Task: estimate the PBEsol+U result for SmFeSi in P4/nmm.
Answer: electronic density of states near the Fermi level (within about 0.2 eV) 0.880 states/eV per atom, degree of spin polarisation around EF 33.93 % and highest spin magnetic moment among all atomic sites 5.700 Bohr magnetons

Q: What does BEEF-vdW give for cubic AlPt₂Lu in Fm-3m, No. 225 (lattice parameters set to ScPt₂Al values)?
A: The electronic density of states near the Fermi level (within about 0.2 eV) is 0.415 states/eV per atom and the mean Fermi speed is 8.153 10⁵ m/s.